Calculated properties

Zn5Ni2La (Immm) was studied in DFT-r2SCAN, where its absorptive part of the interband relative permittivity at 3 eV equals 11 and its absorptive part of the interband relative permittivity at 5 eV equals 6.1.
Y2RuAu (P4/mmm) was studied in DFT-r2SCAN, where its absorptive part of the interband relative permittivity at 0.5 eV equals 41, its absorptive part of the interband relative permittivity at 0.75 eV equals 30, its absorptive part of the interband relative permittivity at 1 eV equals 22, its absorptive part of the interband relative permittivity at 1.25 eV equals 20, its absorptive part of the interband relative permittivity at 1.5 eV equals 16 and its absorptive part of the interband relative permittivity at 2 eV equals 12.
Within DFT-r2SCAN, PtY4Ge8 (Pmm2) is found to have an absorptive part of the interband relative permittivity at 0.5 eV of 55, an absorptive part of the interband relative permittivity at 0.75 eV of 41, an absorptive part of the interband relative permittivity at 1 eV of 27, an absorptive part of the interband relative permittivity at 1.25 eV of 22, an absorptive part of the interband relative permittivity at 1.5 eV of 20 and an absorptive part of the interband relative permittivity at 2 eV of 19.
CoMoVTi (P4mm) was studied in DFT-r2SCAN, where its absorptive part of the interband relative permittivity at 0.5 eV equals 77, its absorptive part of the interband relative permittivity at 0.75 eV equals 59, its absorptive part of the interband relative permittivity at 1 eV equals 45, its absorptive part of the interband relative permittivity at 1.25 eV equals 44, its absorptive part of the interband relative permittivity at 1.5 eV equals 49 and its absorptive part of the interband relative permittivity at 2 eV equals 34.
Within DFT-r2SCAN, Ru2HfSi (Cmcm) is found to have an absorptive part of the interband relative permittivity at 3 eV of 20 and an absorptive part of the interband relative permittivity at 5 eV of 12.
Within DFT-r2SCAN, Sr2CaAg3Sn4 (P-4m2) is found to have an absorptive part of the interband relative permittivity at 0.5 eV of 30, an absorptive part of the interband relative permittivity at 0.75 eV of 25, an absorptive part of the interband relative permittivity at 1 eV of 24, an absorptive part of the interband relative permittivity at 1.25 eV of 14, an absorptive part of the interband relative permittivity at 1.5 eV of 14 and an absorptive part of the interband relative permittivity at 2 eV of 16.
Within DFT-r2SCAN, ZnCr4GeC2 (P-6m2) is found to have an absorptive part of the interband relative permittivity at 0.5 eV of 31, an absorptive part of the interband relative permittivity at 0.75 eV of 38, an absorptive part of the interband relative permittivity at 1 eV of 36, an absorptive part of the interband relative permittivity at 1.25 eV of 35, an absorptive part of the interband relative permittivity at 1.5 eV of 32 and an absorptive part of the interband relative permittivity at 2 eV of 17.
Within DFT-r2SCAN, La2IrPt (P21/m) is found to have an absorptive part of the interband relative permittivity at 3 eV of 16 and an absorptive part of the interband relative permittivity at 5 eV of 9.2.
Within DFT-r2SCAN, Sn2In8Mg (C2/m) is found to have an absorptive part of the interband relative permittivity at 3 eV of 9.6 and an absorptive part of the interband relative permittivity at 5 eV of 2.2.
Pt2Ba7Na3 (Cmmm) was studied in DFT-r2SCAN, where its absorptive part of the interband relative permittivity at 3 eV equals 3.8 and its absorptive part of the interband relative permittivity at 5 eV equals 2.1.
B1 YTe was studied in r2SCAN+rVV10, where its absorptive part of the interband relative permittivity at 3 eV equals 1.6 and its absorptive part of the interband relative permittivity at 5 eV equals 8.9.
Within DFT-r2SCAN, Ir4PdIn5 (P4/mmm) is found to have an absorptive part of the interband relative permittivity at 0.5 eV of 33, an absorptive part of the interband relative permittivity at 0.75 eV of 28, an absorptive part of the interband relative permittivity at 1 eV of 18, an absorptive part of the interband relative permittivity at 1.25 eV of 17, an absorptive part of the interband relative permittivity at 1.5 eV of 15 and an absorptive part of the interband relative permittivity at 2 eV of 12.
Within DFT-r2SCAN, Os (P63/mmc) is found to have an absorptive part of the interband relative permittivity at 3 eV of 55 and an absorptive part of the interband relative permittivity at 5 eV of 17.
Within DFT-r2SCAN, Pd2CaGe2 (I4/mmm) is found to have an absorptive part of the interband relative permittivity at 3 eV of 9.1 and an absorptive part of the interband relative permittivity at 5 eV of 5.4.
TiTeSe (P2/m) was studied in r2SCAN+rVV10, where its absorptive part of the interband relative permittivity at 3 eV equals 10 and its absorptive part of the interband relative permittivity at 5 eV equals 6.5.
Within DFT-r2SCAN, PtNi5 (P-62m) is found to have an absorptive part of the interband relative permittivity at 0.5 eV of 87, an absorptive part of the interband relative permittivity at 0.75 eV of 41, an absorptive part of the interband relative permittivity at 1 eV of 37, an absorptive part of the interband relative permittivity at 1.25 eV of 43, an absorptive part of the interband relative permittivity at 1.5 eV of 37 and an absorptive part of the interband relative permittivity at 2 eV of 21.
Ni3Ge (Pmmn) was studied in DFT-r2SCAN, where its absorptive part of the interband relative permittivity at 3 eV equals 8.2 and its absorptive part of the interband relative permittivity at 5 eV equals 8.9.
Within DFT-r2SCAN, BaAg5Al7 (Imm2) is found to have an absorptive part of the interband relative permittivity at 0.5 eV of 57, an absorptive part of the interband relative permittivity at 0.75 eV of 50, an absorptive part of the interband relative permittivity at 1 eV of 50, an absorptive part of the interband relative permittivity at 1.25 eV of 39, an absorptive part of the interband relative permittivity at 1.5 eV of 37 and an absorptive part of the interband relative permittivity at 2 eV of 29.
C18H8N5S2 (P21/m) was studied in r2SCAN+rVV10, where its absorptive part of the interband relative permittivity at 3 eV equals 0.70 and its absorptive part of the interband relative permittivity at 5 eV equals 4.1.
Al3CoSc2 (P63/mmc) was studied in DFT-r2SCAN, where its absorptive part of the interband relative permittivity at 0.5 eV equals 63, its absorptive part of the interband relative permittivity at 0.75 eV equals 53, its absorptive part of the interband relative permittivity at 1 eV equals 37, its absorptive part of the interband relative permittivity at 1.25 eV equals 32, its absorptive part of the interband relative permittivity at 1.5 eV equals 27 and its absorptive part of the interband relative permittivity at 2 eV equals 25.
BaCuSb3 (Cmcm) was studied in r2SCAN+rVV10, where its absorptive part of the interband relative permittivity at 3 eV equals 13 and its absorptive part of the interband relative permittivity at 5 eV equals 7.4.
Within DFT-r2SCAN, NbTiP (Pnma) is found to have an absorptive part of the interband relative permittivity at 0.5 eV of 74, an absorptive part of the interband relative permittivity at 0.75 eV of 56, an absorptive part of the interband relative permittivity at 1 eV of 46, an absorptive part of the interband relative permittivity at 1.25 eV of 40, an absorptive part of the interband relative permittivity at 1.5 eV of 30 and an absorptive part of the interband relative permittivity at 2 eV of 22.
Within r2SCAN+rVV10, EuRbS2 (R-3m) is found to have an absorptive part of the interband relative permittivity at 0.5 eV of 2.0, an absorptive part of the interband relative permittivity at 0.75 eV of 2.3, an absorptive part of the interband relative permittivity at 1 eV of 2.1, an absorptive part of the interband relative permittivity at 1.25 eV of 2.1, an absorptive part of the interband relative permittivity at 1.5 eV of 2.3 and an absorptive part of the interband relative permittivity at 2 eV of 1.8.
Ga3Pt2Ti3 (P-62m) was studied in DFT-r2SCAN, where its absorptive part of the interband relative permittivity at 3 eV equals 14 and its absorptive part of the interband relative permittivity at 5 eV equals 13.